{"compound": "F/a-SiO2 at 4.1 F atoms nm⁻²", "system": "surface O atom (bonded to 2 Si, and to Hf of the adsorbate; 0.5 Å below the adsorbate-free surface's top heavy atom) beside intact adsorbed Hf(NEt2)4, surface coverage 0.69 nm⁻²", "method": "r2SCAN on r2SCAN+rVV10 geometries", "remark": "one small patch, and a learned potential made the glass; the surface is metastable, as it has a lower form", "Bader charge of O (ground state) [e]": -1.59, "Bader charge of O (with the core hole, counting its charge) [e]": -0.92}
{"compound": "monoclinic ZrO2", "system": "(Sr_Zr + Si_Zr) complex, q = -2", "method": "r2SCAN", "Bader charge of O (one atom 4.0 Å from the defect's centre) [e]": -1.35, "Bader charge of O (one atom 4.1 Å from the defect's centre) [e]": -1.31, "Bader charge of O (one atom 4.5 Å from the defect's centre) [e]": -1.34, "Bader charge of Zr (one atom 4.6 Å from the defect's centre) [e]": 2.63, "Bader charge of Zr (one atom 4.7 Å from the defect's centre) [e]": 2.65}
{"compound": "hydroxyl-covered hexagonal La2O3(0001) bearing 10.0 OH groups per square nanometer", "system": "surface O atom (bonded to H and 2 La, and to Zr of the adsorbate; level with the adsorbate-free surface's top heavy atom) beside the adsorbed product of the step O-Zr(NMe2)3* + H2O → O-Zr(NMe2)2(OH)* + HNMe2 (earlier: Zr(NMe2)4 binds at O-H and loses NMe2 as HNMe2), surface coverage 0.83 nm⁻²", "method": "r2SCAN on r2SCAN+rVV10 geometries", "remark": "one of several forms of this termination; the surface is metastable, as it has a lower form; the product may have lower forms; a little less sure, as it converged slowly", "Bader charge of O (with the core hole, counting its charge) [e]": -0.86}
{"compound": "fluorinated α-Al2O3(1-102), with 8.2 terminal F and 8.2 bridging F per nm²", "system": "surface O atom (bonded to 3 Al; 2.4 Å below the adsorbate-free surface's top heavy atom) beside reacted HfCl4 (split into Cl3Hf (on F) and Cl (on Al)), coverage 0.82 per nm²", "method": "r2SCAN on r2SCAN+rVV10 geometries", "remark": "the surface is metastable, as it has a lower form; other products may be lower", "Bader charge of O (ground state) [e]": -1.62, "Bader charge of O (with the core hole, counting its charge) [e]": -0.90}
{"compound": "quartz-type GeO2", "system": "(V_O + V_Ge) complex, q = -2", "method": "r2SCAN", "Bader charge of O (one atom 3.1 Å from the defect's centre) [e]": -1.25, "Bader charge of O (one atom 3.5 Å from the defect's centre) [e]": -1.26, "Bader charge of O (one atom 3.7 Å from the defect's centre) [e]": -1.25, "Bader charge of Ge (one atom 4.0 Å from the defect's centre) [e]": 2.55, "Bader charge of O (one atom 4.5 Å from the defect's centre) [e]": -1.27, "Bader charge of Ge (one atom 4.5 Å from the defect's centre) [e]": 2.42}
{"compound": "hydroxylated (-111) surface of monoclinic HfO2 (2.3 terminal OH/nm², 2.3 bridging OH/nm², 2.3 H2O/nm²)", "system": "O atom (bonded to O and 2 Hf of the surface) of adsorbed atomic O, surface coverage 0.76 nm⁻²", "method": "r2SCAN on r2SCAN+rVV10 geometries", "remark": "less sure, as electrons probably drifted into a level that the hole pulls down", "Bader charge of O (with the core hole, counting its charge) [e]": -0.35, "adsorbate's gain of Bader electrons with the core hole (which overstates the charge transfer)": 0.73}
{"compound": "beta-Ga2O3", "space_group": "C2/m", "system": "Be on Ga's site next to Hf on Ga's site, charge 0, on the Ga site with 6 O at 1.94 to 2.08 Å and the Ga site with 4 O at 1.84 to 1.87 Å", "method": "r2SCAN", "Bader charge of O (one atom 0.9 Å from the defect's centre) [e]": -1.38, "Bader charge of O (one atom 1.9 Å from the defect's centre) [e]": -1.40, "Bader charge of O (one atom 2.4 Å from the defect's centre) [e]": -1.31, "Bader charge of O (one atom 2.5 Å from the defect's centre) [e]": -1.30, "Bader charge of Ga (one atom 2.7 Å from the defect's centre, the lower in value of 2 sorts there) [e]": 1.91, "Bader charge of Ga (one atom 2.7 Å from the defect's centre, the higher in value of 2 sorts there) [e]": 1.99}
{"compound": "cubic Y2O3", "space_group": "Ia-3", "system": "(Zr_Y + Ge_Y) complex, charge state -2, Y site with 6 O neighbours at 2.25–2.33 Å and Y site with 6 O neighbours at 2.28 Å", "method": "r2SCAN", "Bader charge of O (mean over 2 atoms 3.8 Å from the defect's centre) [e]": -1.44, "Bader charge of O (one atom 3.9 Å from the defect's centre) [e]": -1.43, "Bader charge of Y (one atom 3.9 Å from the defect's centre) [e]": 2.12, "Bader charge of O (one atom 4.0 Å from the defect's centre) [e]": -1.46, "Bader charge of Y (one atom 4.4 Å from the defect's centre) [e]": 2.21, "Bader charge of O (one atom 4.7 Å from the defect's centre) [e]": -1.47}